Q: What does MACE-MPA-0 (machine-learned potential) give for the (11-20) surface of SrNiCu2 (R-3m) (8.2 Å film)?
A: The surface energy per unit area is 0.9 J/m².

Q: What does SevenNet-0 (machine-learned potential) give for the (1 1 0) surface of Ca$_{2}$RuRhO$_{6}$ (C2/m) (11.9 Å film)?
A: The surface energy per unit area is 1.1 J/m².